Computed values

non-crystalline HfO2 with 6.7 surface OH groups per square nanometer, reaction O-H* + Hf(NO3)4 → O-Hf(NO3)3* + HNO3 at a full inhibitor layer of bis(dimethylamino)dimethylsilane (bound by SiMe2(NMe2)2 + H* → SiC4H12N* + C2H7N; 1.7 per nm²), lateral cell area: 1.19 nm²
functional: optB88-vdW//r2SCAN+rVV10
remark: not checked against measurements; one patch of a glass that a learned potential made
reaction energy with the products still adsorbed, referenced to the separated reactants: -1.25 eV
ΔEr for non-interacting reactants going to non-interacting products: -1.47 eV

bare (110) face of tungsten, reaction AlEt3 → AlEt2* + Et* (AlEt3 = triethylaluminium) at a full inhibitor layer of aniline (bound by aniline → C6H6N* + ½ H2; 2.7 per nm²), less one molecule per cell,, lateral cell area: 1.48 nm²
functional: r2SCAN+rVV10
remark: not checked against measurements
ETS − E(separated reactants): -1.74 eV
Ea from the adsorbed state: 0.37 eV
change in transition-state energy on inhibition, inhibited minus uninhibited, most favourable site on each surface: 0.98 eV
reaction energy with the products still adsorbed, referenced to the separated reactants: -2.24 eV

Si0.5Ge0.5(100)-(2×1), with one H on each dimer atom, MoOCl4 adsorbed, 1.22 nm² cell
functional: HSE06-D3(BJ)//r2SCAN+rVV10
remark: not checked against measurements; an electron probably moves on adsorption; its electronic state is in doubt; one random arrangement of the alloy
molecular adsorption energy, E(surface + molecule) − E(surface) − E(molecule): -1.01 eV

non-crystalline SiO2 with 4.1 surface OH groups per square nanometer, reaction O-H* + Cu(hfac)2 → O-Cu(hfac)* + Hhfac (Cu(hfac)2 = bis(hexafluoroacetylacetonato)copper) at a full inhibitor layer of (dimethylamino)trimethylsilane (bound by SiMe3(NMe2) + H* → SiC3H9* + C2H7N; 2.8 per nm²), less one molecule per cell,, 1.45 nm² surface unit cell, gas-phase pressure of 10 Pa
functional: transition-state theory on ωB97M-V//r2SCAN+rVV10
remark: not checked against measurements; one patch of a glass that a learned potential made; the slab has a lower form; with estimated vibrations
Arrhenius activation energy of the gaseous product's desorption step, 250 °C: 0.67 eV
decadic logarithm of the rate constant for release of the gaseous product from the surface in s⁻¹ at 250 °C: 11.9

amorphous Al2O3 with 7.2 OH per nm², reaction [C6H6N]* + Mo(PhEt)2 → [C6H6N]Mo(PhEt)* + PhEt (Mo(PhEt)2 = bis(ethylbenzene)molybdenum) at a full inhibitor layer of aniline (bound by aniline + OH* → C6H6N* + H2O; 4.5 per nm²), 1.11 nm² cell, gas at 10 Pa
functional: transition-state theory on optB88-vdW//r2SCAN+rVV10
remark: not checked against measurements; one patch of a glass that a learned potential made; the slab has a lower form; with estimated vibrations
decadic logarithm of the rate constant for release of the gaseous product from the surface in s⁻¹ at 250 °C: 12.6

clean (100)-oriented TiN surface, reaction C5H9O2* → C4H9* + CO2 at a full inhibitor layer of pivalic acid (bound by tBuCOOH → C5H9O2* + ½ H2; 3.9 per nm²), lateral cell area: 1.78 nm²
functional: RPBE//r2SCAN+rVV10
remark: r2SCAN+rVV10 missed its lab check on layers' densities and losses; from a constrained structure, not a true saddle; its electronic state is in doubt; the path was followed in a higher electronic state; the saddle may be that of another motion
activation barrier: 2.07 eV

amorphous Si3N4 with 4.3 F and 4.3 NH per nm², reaction Ru(dmbd)(CO)3 → Ru(dmbd)(CO)2* + CO (Ru(dmbd)(CO)3 = tricarbonyl(2,3-dimethylbutadiene)ruthenium), 1.16 nm² cell, gas at 10 Pa
functional: transition-state theory on optB88-vdW//r2SCAN+rVV10
remark: r2SCAN+rVV10 missed its lab check on sticking probabilities; a higher saddle may lie on the way; an unconfirmed saddle; an upper limit; its edge-sharing tetrahedra may be unusually reactive; one patch of a glass that a learned potential made; the slab has a lower form
common logarithm of the net per-site reaction rate in s⁻¹ at 150 °C, competition from other reactions ignored: -10.4
common logarithm of the net per-site reaction rate in s⁻¹ at 250 °C, competition from other reactions ignored: -8.5
common logarithm of the net per-site reaction rate in s⁻¹ at 350 °C, competition from other reactions ignored: -7.3
common logarithm of the net per-site reaction rate in s⁻¹ at 450 °C, competition from other reactions ignored: -6.3

disordered RuO2 layer on Ru(0001), with 3.8 OH per nm² (a model of ruthenium's native oxide), carrying the product of MoCl5 → MoCl4* + Cl*, reaction MoCl4* + H2 → MoHCl3* + HCl, lateral cell area: 1.57 nm²
functional: optB88-vdW//r2SCAN+rVV10
remark: not checked against measurements; a lower path may exist; a structure isn't fully relaxed; its electronic state is in doubt; one patch of a glass that a learned potential made; the precursor's own reaction is doubtful
Ea from the adsorbed state: 1.13 eV
ETS − E(separated reactants): 1.06 eV

hydroxylated monoclinic ZrO2(-111), with 4.5 bridging OH per nm², carrying the product of O-H* + MoOF4 → O-MoOF3* + HF, reaction MoOF3* + H2 → MoHF3(OH)*, lateral cell area: 1.33 nm²
functional: ωB97M-V//r2SCAN+rVV10
remark: not checked against measurements
ETS − E(separated reactants): 1.37 eV
reaction energy with the products still adsorbed, referenced to the separated reactants: -0.10 eV

bare Mo(110), reaction MoCl5 → MoCl4* + Cl* at a full inhibitor layer of 1,3-diisopropylimidazol-2-ylidene (bound by IiPr → C9H15N2* + ½ H2; 2.0 per nm²), 1.54 nm² cell, gas at 10 Pa
functional: transition-state theory on optB88-vdW//r2SCAN+rVV10
remark: not checked against measurements; each molecule is taken to wait as the bound ion; from a constrained structure, not a true saddle; the reference layer relaxed to a lower form; with estimated vibrations
log10 of the rate constant of the reverse reaction in s⁻¹ at 400 °C: 11.7

bare (0001) face of ruthenium, bis(ethylcyclopentadienyl)ruthenium adsorbed on a full inhibitor layer of (dimethylamino)dimethyl(3,3,3-trifluoropropyl)silane (bound by SiMe2(C2H4CF3)(NMe2) → SiC7H15NF3* + ½ H2; 1.9 per nm²), less one molecule per cell,, 1.57 nm² surface unit cell, gas-phase pressure of 10 Pa
functional: transition-state theory on r2SCAN+rVV10
remark: not checked against measurements; with estimated vibrations
log10 of the equilibrium fractional coverage by the intact molecule at 250 °C, ignoring reactions: 0.0

bare (111) face of copper, reaction Ru(acac)2(CO)2 → Ru(acac)(CO)2* + acac* (Ru(acac)2(CO)2 = bis(acetylacetonato)dicarbonylruthenium), 1.48 nm² surface unit cell, gas-phase pressure of 10 Pa
functional: transition-state theory on optB88-vdW//r2SCAN+rVV10
remark: r2SCAN+rVV10 missed its lab check on sticking probabilities; a higher saddle may lie on the way; the adsorbed molecule has a nearly broken bond
Arrhenius activation energy referenced to the adsorbed state at 250 °C: 0.24 eV
common logarithm of the forward reaction rate coefficient (per second, from the adsorbed state) at 250 °C: 10.3
log10 of the gross forward rate per site in s⁻¹ at 250 °C, not corrected for the reverse reaction: 4.1